| Formula | Space group | System | Theory | Net spin moment of the cell [μB] | Largest spin moment on one atom [μB] |
|---|---|---|---|---|---|
| M-YNbO4 | - | Br_O (4-fold site), 1 in 16 | DFT-PBEsol | 1 | 0.415 |
| SrAl4O7 | C2/c | Rb substituting for Sr, 1 in 4 | DFT-PBEsol | 1 | 0.334 |